Computed values

ScCr(BO₃)₂ (space group R3̄), (101̄4) surface plane
functional: r2SCAN
ionisation energy: 6.2 eV

CaMgZnAs₂ (space group P2₁/m), spin-paired calculation
functional: r2SCAN
cell volume per atom: 22 Å³/atom

Sr₃Ta₂O₇ (space group I4/mmm)
functional: PBEsol
formation energy per atom: -2.9 eV/atom

Fe₃P (space group I4̄)
functional: r2SCAN
shear modulus G: 74 GPa
modulus of elasticity: 194 GPa